formula & symmetry & theory & remark & result \\
\hline
TeO$_2$ & C2, monoclinic & r²SCAN & signs depend on the cell's orientation & electronic contribution to the Pockels coefficient r$_{43}$ -1.17 pm/V; electronic contribution to the Pockels coefficient r$_{22}$ -1.51 pm/V; electronic contribution to the Pockels coefficient r$_{61}$ -0.92 pm/V; electronic contribution to the Pockels coefficient r$_{41}$ 0.13 pm/V; electronic contribution to the Pockels coefficient r$_{63}$ 0.16 pm/V; electronic contribution to the Pockels coefficient r$_{32}$ -0.89 pm/V \\
Te$_2$SO$_7$ & Pmn2$_1$, orthorhombic & r2SCAN and r2SCAN+rVV10 & signs depend on the cell's orientation & electronic contribution to the Pockels coefficient r$_{33}$ -2.14 pm/V; electronic contribution to the Pockels coefficient r$_{23}$ -1.21 pm/V; electronic contribution to the Pockels coefficient r$_{13}$ 0.37 pm/V; electronic contribution to the Pockels coefficient r$_{42}$ -1.16 pm/V; electronic contribution to the Pockels coefficient r$_{51}$ 0.38 pm/V \\
Cd4OS3 & Pmn21 & r²SCAN & signs depend on the cell's orientation & electronic contribution to the Pockels coefficient r$_{33}$ -0.12 pm/V; electronic contribution to the Pockels coefficient r$_{51}$ 0.00 pm/V; electronic contribution to the Pockels coefficient r$_{23}$ -0.01 pm/V; electronic contribution to the Pockels coefficient r$_{42}$ -0.01 pm/V; electronic contribution to the Pockels coefficient r$_{13}$ 0.00 pm/V \\
LuP3O9 & Cc, monoclinic & r²SCAN & signs depend on the cell's orientation & electronic contribution to the Pockels coefficient r$_{42}$ -0.43 pm/V; electronic contribution to the Pockels coefficient r$_{23}$ -0.43 pm/V; electronic contribution to the Pockels coefficient r$_{33}$ 0.16 pm/V; electronic contribution to the Pockels coefficient r$_{11}$ -0.21 pm/V; electronic contribution to the Pockels coefficient r$_{13}$ 0.07 pm/V; electronic contribution to the Pockels coefficient r$_{21}$ 0.03 pm/V \\
MgZn$_2$O$_3$ & Imm2, orthorhombic & r²SCAN & signs depend on the cell's orientation & electronic contribution to the Pockels coefficient r$_{42}$ -1.54 pm/V; electronic contribution to the Pockels coefficient r$_{51}$ 1.65 pm/V; electronic contribution to the Pockels coefficient r$_{23}$ -1.53 pm/V; electronic contribution to the Pockels coefficient r$_{13}$ 1.61 pm/V; electronic contribution to the Pockels coefficient r$_{33}$ 0.11 pm/V \\
TlNbOBr$_4$ & C2, monoclinic & r2SCAN and r2SCAN+rVV10 & signs depend on the cell's orientation & electronic contribution to the Pockels coefficient r$_{22}$ 2.93 pm/V; electronic contribution to the Pockels coefficient r$_{43}$ 3.20 pm/V; electronic contribution to the Pockels coefficient r$_{32}$ 2.50 pm/V; electronic contribution to the Pockels coefficient r$_{12}$ 1.28 pm/V; electronic contribution to the Pockels coefficient r$_{61}$ 1.33 pm/V; electronic contribution to the Pockels coefficient r$_{63}$ -0.61 pm/V \\
K5Pr4Si4O16F & I-4 & r²SCAN & signs depend on the cell's orientation & electronic contribution to the Pockels coefficient r$_{51}$ 0.07 pm/V; electronic contribution to the Pockels coefficient r$_{13}$ 0.08 pm/V; electronic contribution to the Pockels coefficient r$_{41}$ -0.02 pm/V; electronic contribution to the Pockels coefficient r$_{63}$ -0.02 pm/V \\
CuAlGeS$_4$ & I$\bar{4}$, tetragonal & r²SCAN & signs depend on the cell's orientation & electronic contribution to the Pockels coefficient r$_{63}$ -1.02 pm/V; electronic contribution to the Pockels coefficient r$_{41}$ -1.10 pm/V; electronic contribution to the Pockels coefficient r$_{13}$ -1.07 pm/V; electronic contribution to the Pockels coefficient r$_{51}$ -1.16 pm/V \\
AuCN & P6mm, hexagonal & r2SCAN and r2SCAN+rVV10 & signs depend on the cell's orientation & electronic contribution to the Pockels coefficient r$_{51}$ -1.31 pm/V; electronic contribution to the Pockels coefficient r$_{13}$ -1.32 pm/V; electronic contribution to the Pockels coefficient r$_{33}$ 0.02 pm/V \\
CaLa$_2$B$_{10}$O$_{19}$ & C2, monoclinic & r²SCAN & signs depend on the cell's orientation & electronic contribution to the Pockels coefficient r$_{12}$ -0.56 pm/V; electronic contribution to the Pockels coefficient r$_{61}$ -0.58 pm/V; electronic contribution to the Pockels coefficient r$_{43}$ 0.17 pm/V; electronic contribution to the Pockels coefficient r$_{22}$ 0.40 pm/V; electronic contribution to the Pockels coefficient r$_{52}$ 0.03 pm/V; electronic contribution to the Pockels coefficient r$_{32}$ 0.16 pm/V \\
Zn(IO3)2 & P21 & r²SCAN & signs depend on the cell's orientation & electronic contribution to the Pockels coefficient r$_{22}$ -2.51 pm/V; electronic contribution to the Pockels coefficient r$_{43}$ -2.05 pm/V; electronic contribution to the Pockels coefficient r$_{61}$ -1.79 pm/V; electronic contribution to the Pockels coefficient r$_{32}$ -1.75 pm/V; electronic contribution to the Pockels coefficient r$_{12}$ -1.55 pm/V; electronic contribution to the Pockels coefficient r$_{63}$ 0.03 pm/V \\
Ag$_2$CdSiTe$_3$S & Cm, monoclinic & r2SCAN and r2SCAN+rVV10 & signs depend on the cell's orientation & electronic contribution to the Pockels coefficient r$_{42}$ -4.60 pm/V; electronic contribution to the Pockels coefficient r$_{11}$ 4.67 pm/V; electronic contribution to the Pockels coefficient r$_{23}$ -4.56 pm/V; electronic contribution to the Pockels coefficient r$_{13}$ 3.16 pm/V; electronic contribution to the Pockels coefficient r$_{51}$ 2.85 pm/V; electronic contribution to the Pockels coefficient r$_{31}$ 2.43 pm/V \\
ordered PbZr$_{0.5}$Ti$_{0.5}$O$_3$ & Cm, monoclinic & r²SCAN & signs depend on the cell's orientation & electronic contribution to the Pockels coefficient r$_{53}$ 1.22 pm/V; electronic contribution to the Pockels coefficient r$_{33}$ -0.18 pm/V; electronic contribution to the Pockels coefficient r$_{11}$ 1.17 pm/V; electronic contribution to the Pockels coefficient r$_{23}$ -0.22 pm/V; electronic contribution to the Pockels coefficient r$_{13}$ -0.01 pm/V; electronic contribution to the Pockels coefficient r$_{31}$ 1.11 pm/V \\
PtSnO$_4$ & I4$_1$md, tetragonal & r²SCAN & signs depend on the cell's orientation & electronic contribution to the Pockels coefficient r$_{33}$ -3.62 pm/V; electronic contribution to the Pockels coefficient r$_{51}$ -2.56 pm/V; electronic contribution to the Pockels coefficient r$_{13}$ -2.81 pm/V \\
KLaSi(CN2)4 & P21212 & r²SCAN & signs depend on the cell's orientation & electronic contribution to the Pockels coefficient r$_{41}$ 0.46 pm/V; electronic contribution to the Pockels coefficient r$_{52}$ 0.62 pm/V; electronic contribution to the Pockels coefficient r$_{63}$ 0.42 pm/V \\
ordered Ga$_{0.5}$Al$_{0.5}$PS$_4$ & P222, orthorhombic & r2SCAN and r2SCAN+rVV10 & signs depend on the cell's orientation & electronic contribution to the Pockels coefficient r$_{52}$ 0.18 pm/V; electronic contribution to the Pockels coefficient r$_{41}$ 0.17 pm/V; electronic contribution to the Pockels coefficient r$_{63}$ 0.15 pm/V \\
Y11Nb3O24 & P1 & r²SCAN & signs depend on the cell's orientation & electronic contribution to the Pockels coefficient r$_{33}$ 0.14 pm/V; electronic contribution to the Pockels coefficient r$_{43}$ 0.11 pm/V; electronic contribution to the Pockels coefficient r$_{32}$ 0.11 pm/V; electronic contribution to the Pockels coefficient r$_{41}$ 0.00 pm/V; electronic contribution to the Pockels coefficient r$_{11}$ -0.09 pm/V; electronic contribution to the Pockels coefficient r$_{22}$ -0.08 pm/V \\
Ba$_2$YInSe$_5$ & Cmc2$_1$, orthorhombic & r2SCAN and r2SCAN+rVV10 & signs depend on the cell's orientation & electronic contribution to the Pockels coefficient r$_{51}$ 2.19 pm/V; electronic contribution to the Pockels coefficient r$_{13}$ 2.09 pm/V; electronic contribution to the Pockels coefficient r$_{23}$ -0.48 pm/V; electronic contribution to the Pockels coefficient r$_{42}$ -0.47 pm/V; electronic contribution to the Pockels coefficient r$_{33}$ -0.28 pm/V \\
MgGaAlTe$_3$Se & P1, triclinic & r2SCAN and r2SCAN+rVV10 & signs depend on the cell's orientation & electronic contribution to the Pockels coefficient r$_{52}$ -3.62 pm/V; electronic contribution to the Pockels coefficient r$_{41}$ -3.66 pm/V; electronic contribution to the Pockels coefficient r$_{63}$ -3.80 pm/V; electronic contribution to the Pockels coefficient r$_{13}$ 0.70 pm/V; electronic contribution to the Pockels coefficient r$_{51}$ 0.69 pm/V; electronic contribution to the Pockels coefficient r$_{53}$ -0.70 pm/V \\
SrCa$_2$WO$_6$ & R3, rhombohedral & r²SCAN & signs depend on the cell's orientation & electronic contribution to the Pockels coefficient r$_{33}$ -0.47 pm/V; electronic contribution to the Pockels coefficient r$_{13}$ -0.16 pm/V; electronic contribution to the Pockels coefficient r$_{51}$ -0.16 pm/V; electronic contribution to the Pockels coefficient r$_{22}$ 0.56 pm/V; electronic contribution to the Pockels coefficient r$_{11}$ 0.28 pm/V; electronic contribution to the Pockels coefficient r$_{41}$ 0.00 pm/V \\
LiGaRh4O8 & F-43m & r²SCAN & signs depend on the cell's orientation & electronic contribution to the Pockels coefficient r$_{41}$ -0.48 pm/V \\
LaYCu$_2$O$_2$Se$_2$ & P4mm, tetragonal & r²SCAN & signs depend on the cell's orientation & electronic contribution to the Pockels coefficient r$_{33}$ 0.06 pm/V; electronic contribution to the Pockels coefficient r$_{13}$ 0.31 pm/V; electronic contribution to the Pockels coefficient r$_{51}$ 0.37 pm/V \\
ordered MgTe$_{0.25}$Se$_{0.75}$ & R3m, rhombohedral & r2SCAN and r2SCAN+rVV10 & signs depend on the cell's orientation & electronic contribution to the Pockels coefficient r$_{13}$ 0.57 pm/V; electronic contribution to the Pockels coefficient r$_{22}$ -0.76 pm/V; electronic contribution to the Pockels coefficient r$_{51}$ 0.58 pm/V; electronic contribution to the Pockels coefficient r$_{33}$ -1.09 pm/V \\
MgV$_2$O$_6$ & Amm2, orthorhombic & r²SCAN & signs depend on the cell's orientation & electronic contribution to the Pockels coefficient r$_{51}$ 0.48 pm/V; electronic contribution to the Pockels coefficient r$_{33}$ 0.44 pm/V; electronic contribution to the Pockels coefficient r$_{42}$ 0.12 pm/V; electronic contribution to the Pockels coefficient r$_{13}$ 0.31 pm/V; electronic contribution to the Pockels coefficient r$_{23}$ 0.13 pm/V \\